Calculated properties

the first transition structure for solution-phase (water) scission of the Si–N linkage of Si(NHSiH₃)(OH)₂–NHSiH₃, a silicon nitride cluster model, by OH⁻ with N(CH₃)₄⁺ (3 further explicit waters, etchant at 1 mol/L, its parts already together, associative path; at this point: Si-O forms) was studied in B3LYP-D4/C-PCM, where its length of the Si–N bond to the leaving group equals 1.717 Å, its abs(ν_imag) equals 126 cm⁻¹, its incipient Si–O bond length equals 2.571 Å and its angle between the incoming and leaving groups at the reaction center equals 80 deg.